Calculated properties

NiSi2P3 [Imm2]
functional: DFT (r2SCAN)
theoretical band-gap energy: 0.00 eV

MoRu4Ni3 [Pmm2]
functional: DFT-PBEsol
Debye temperature from elastic constants: 460.0 K

TaVSi [P4/nmm]
functional: DFT-PBEsol
average DOS within approximately ±0.2 eV of the Fermi level: 0.531 states/eV per atom
elastic stiffness c11: 250.3 GPa
elastic stiffness c12: 262.9 GPa
elastic stiffness c13: 125.9 GPa
elastic stiffness c33: 429.0 GPa
elastic stiffness c44: 125.1 GPa

Ti3CrAl2C2 [P3m1], Zr_Ti (site 3 of 3), 1/12 substitution
functional: DFT-PBEsol
substitution energy: 0.57 eV

MgIr4, thin film exposing the (110) face, parent-cubic {210} orientation, thickness of about 13 Å, with replacement of the outermost iridium by copper
functional: DFT (r2SCAN)
average DOS within approximately ±0.2 eV of the Fermi level: 0.776 states/eV per atom

Ga4As3Sb [Pmm2], Vac_Ga⁰ (next to 4 As), 32-atom supercell
functional: DFT (r2SCAN)
remark: doubtful: the moment doesn't fit the electron count, so bands are partly filled on this k-mesh
cell spin magnetic moment: 1.738 μB
highest spin moment of any atom: 0.245 μB

Pt6GaAl [P4/mmm]
functional: DFT-PBEsol
theoretical band-gap energy: 0.00 eV

Ga2Al [P4/mmm], (001) facet, 12.2 Å thick film
functional: DFT (r2SCAN)
mean nearest-neighbour distance: 2.715 Å
slab thickness between the outermost nuclei: 10.05 Å
minimum distance between any two atoms: 2.535 Å

Ba8N4BrClI2 [P2/m]
functional: hybrid DFT (HSE06)
mixing energy relative to Ba4N2BrI and Ba4N2ClI in the R-3m structure: 1.621 meV per atom

Y5Sc3C2N2S4 [Cm]
functional: DFT (LDA)
theoretical band-gap energy: 0.00 eV

SrLa2Sn2 [P4/mbm]
functional: hybrid DFT (HSE06)
theoretical band-gap energy: 0.00 eV

LaPdGe2Si [I4mm]
functional: DFT (r2SCAN)
theoretical band-gap energy: 0.00 eV

Na2BaFeV2O8 [P-3m1]
functional: DFT (r2SCAN)
average DOS within approximately ±0.4 eV of the Fermi level: 0.192 states/eV per atom
spin polarization ratio near the Fermi energy: -99.96 %
highest spin moment of any atom: 3.732 μB

Ca2NbNi3As4 [C222]
functional: WC
average DOS within approximately ±0.4 eV of the Fermi level: 0.504 states/eV per atom

Ga2S3 (gallium(III) sulfide) [I41md]
functional: hybrid DFT (HSE06)
theoretical largest energy gap near the Fermi level: 3.648 eV
theoretical energy separation between the highest filled and lowest empty states: 3.648 eV
experiment: Ga2S3 (α, monoclinic, Cc): optical gap 3.44 eV

InCu5 [Pm]
functional: DFT (r2SCAN)
atomic volume: 13.2 Å^3/atom